Simulation summary

Calculations on the reaction SiMe2(tBu)(NMe2) → SiMe2(tBu)* + NMe2* (with further changes of bonds; SiMe2(tBu)(NMe2) = (tert-butyl)(dimethylamino)dimethylsilane) on amorphous HfO2 with 6.7 OH per nm² (1.19 nm² cell, gas at 10 Pa) with transition-state theory on rev-vdW-DF2//r²SCAN+rVV10 (remark: this method missed its lab check on sticking probabilities; a lower path may exist; one patch of a glass that a learned potential made; other bonds change too; with estimated vibrations) yield a log10 of the net turnover frequency in s⁻¹ at 150 °C, neglecting competing reactions of -18.3, a log10 of the net turnover frequency in s⁻¹ at 250 °C, neglecting competing reactions of -15.6, a log10 of the net turnover frequency in s⁻¹ at 350 °C, neglecting competing reactions of -13.8 and a log10 of the net turnover frequency in s⁻¹ at 450 °C, neglecting competing reactions of -12.4. With transition-state theory on r²SCAN+rVV10, we obtain for the reaction Mo(NtBu)2(NMe2)2 → Mo(NtBu)2(NMe2)* + NMe2* (Mo(NtBu)2(NMe2)2 = bis(tert-butylimido)bis(dimethylamido)molybdenum) at a full inhibitor layer of trimethoxy(propyl)silane (bound by Si(nPr)(OMe)3 → SiC5H13O2* + CH2O* + ½ H2; 2.0 per nm²) on clean (110) surface of tungsten (supercell area 1.48 nm², p_gas = 10 Pa) (remark: not checked against measurements; a product has no bond to the surface, and might desorb; the inhibitors move aside, over an unknown barrier; with estimated vibrations) a log10 of the net turnover frequency in s⁻¹ at 150 °C, neglecting competing reactions of -36.6, a log10 of the net turnover frequency in s⁻¹ at 250 °C, neglecting competing reactions of -30.9 and a log10 of the net turnover frequency in s⁻¹ at 350 °C, neglecting competing reactions of -27.0.